{"formula": "triclinic Cu2InGaTeS3", "sg": "P1, #1", "xc": "r2SCAN", "volume [A^3/atom]": 21.9}
{"formula": "Pr2CuSi2", "sg": "C2/m", "xc": "r2SCAN", "theoretical density [g/cm³]": 5.99, "ΔE vs. competing phases [meV per atom]": 23, "density of states at the Fermi level [per eV per atom]": 0.29}
{"formula": "orthorhombic calcium bismuth manganese oxide (Ca2BiMnO6)", "sg": "Cmc2_1, #36", "xc": "r2SCAN", "ΔEf [eV per atom]": -2.33}
{"formula": "trigonal Sr3Al3Ge2SbO14", "sg": "P321, #150", "xc": "DD-RSH-CAM with spin-orbit coupling", "theoretical band gap [eV]": 7.59}
{"formula": "trigonal hafnium tantalum carbide (HfTa3C2)", "sg": "P-3m1, #164", "xc": "r2SCAN, from the Fermi surface", "average unscreened plasma frequency [eV]": 3.02}
{"formula": "orthorhombic intermetallic TiFe14Al(201)", "sg": "Cmmm, #65", "xc": "r2SCAN", "specific surface energy [J/m²]": 2.51}
{"formula": "HfTi2O", "sg": "C2/c", "xc": "r2SCAN", "incompressibility [GPa]": 160}
{"formula": "trigonal erbium nickel hydride (ErNi5H6)", "sg": "P3m1, #156", "xc": "r2SCAN", "avg. imaginary dielectric constant from band-to-band transitions (800–2500 nm)": 33.4, "⟨σ_abs⟩/V over the 700–1350 nm band for a small sphere in H₂O [μm² per μm³]": 7.4, "⟨σ_abs⟩/V over the 400–700 nm band for a small sphere in H₂O [μm² per μm³]": 24.7}